Calculated properties

Crystal, Space group, System, Functional, Remark, Result
GaAl2, "P-3m1, no. 164", "B substituting for Ga, 1 out of 9", rev-vdW-DF2, doubtful, density of states within about 0.4 eV of the Fermi level 0.338 states/eV per atom
SrAlSi, "P-6m2, no. 187", "Sb substituting for Si, 1 out of 8", PBEsol, -, density of states within about 0.4 eV of the Fermi level 0.417 states/eV per atom
TaWS4, "P-6m2, no. 187", "neutral F interstitial, supercell of 24 atoms", WC, doubtful, density of states within about 0.4 eV of the Fermi level 0.155 states/eV per atom
FeCo2Ni, "P4/mmm, no. 123", "Zn substituting for Fe, 12.5% Zn doping", PBEsol, -, density of states within about 0.4 eV of the Fermi level 0.986 states/eV per atom; spin polarisation near the Fermi level -53.10 %; net spin moment of the cell 48.47 μB; largest spin moment on one atom 2.625 μB
NiAgIn4, "I422, no. 97", -, PBEsol, -, density of states within about 0.4 eV of the Fermi level 0.482 states/eV per atom
IrRh2Al3, P-3m1, -, vdW-DF-cx, -, density of states within about 0.4 eV of the Fermi level 0.302 states/eV per atom
C14 ScRu2, -, -, vdW-DF-cx, -, density of states within about 0.4 eV of the Fermi level 1.056 states/eV per atom
ordered CoAgSi1.5Ge0.5, "Pm, no. 6", -, r2SCAN+rVV10, -, density of states within about 0.4 eV of the Fermi level 0.376 states/eV per atom
PtNiSi2, "P4mm, no. 99", -, PBE, -, density of states within about 0.4 eV of the Fermi level 0.248 states/eV per atom
HfNbN2, "P-6m2, no. 187", -, PBE, -, density of states within about 0.4 eV of the Fermi level 0.347 states/eV per atom
PtPd5Si3, "Amm2, no. 38", -, r²SCAN, -, density of states within about 0.4 eV of the Fermi level 0.210 states/eV per atom
tetragonal titanium(II) hydride, -, "O substituting for H, 25% O doping", RPBE, -, density of states within about 0.4 eV of the Fermi level 0.414 states/eV per atom
NbSnS4, -, sheet, LDA, -, density of states within about 0.4 eV of the Fermi level 0.352 states/eV per atom
Mo5B2Si, Fmmm, -, LDA, -, density of states within about 0.4 eV of the Fermi level 0.612 states/eV per atom
MnFe2Co, P4mm, "Ti substituting for Mn, 12.5% Ti", PBEsol, -, density of states within about 0.4 eV of the Fermi level 0.902 states/eV per atom; spin polarisation near the Fermi level 31.73 %; net spin moment of the cell 60.02 μB; largest spin moment on one atom 2.602 μB
ordered Si0.5Ge0.25Sn0.25, "R3m, no. 160", "Ga substituting for Sn, 1 out of 7", PBE, -, density of states within about 0.4 eV of the Fermi level 0.120 states/eV per atom
Sr2Co2O5, "P4/mmm, no. 123", "N substituting for O (site 2 of 2), 20% N doping", LAK, doubtful, density of states within about 0.4 eV of the Fermi level 0.340 states/eV per atom; spin polarisation near the Fermi level -61.86 %
Ni3Ti-type HfPd3, -, -, PBE, -, density of states within about 0.4 eV of the Fermi level 0.152 states/eV per atom
Pt3TeSe5, "P3m1, no. 156", -, PBE+D3(BJ), "doubtful: the average over energy may be far from the value at the Fermi level itself, and can even change the other way", density of states within about 0.4 eV of the Fermi level 0.291 states/eV per atom
Ti2AlC MAX phase, P63/mmc, -, LAK, -, density of states within about 0.4 eV of the Fermi level 0.331 states/eV per atom
Na2H, "P-3m1, no. 164", "neutral interstitial H, supercell of 27 atoms", PBEsol+D3(BJ), -, density of states within about 0.4 eV of the Fermi level 0.193 states/eV per atom
B2 ScAl, Pm-3m, "Pd substituting for Al, 1 in 16", r2SCAN+SOC, -, density of states within about 0.4 eV of the Fermi level 0.513 states/eV per atom
WMoP2As2, Cm, -, LDA, -, density of states within about 0.4 eV of the Fermi level 0.243 states/eV per atom
PtAgCuIn, "Pmmm, no. 47", "Zn substituting for Pt, 25% Zn doping", WC, "doubtful: the k-mesh, or the interpolation on it, may be too coarse", density of states within about 0.4 eV of the Fermi level 0.332 states/eV per atom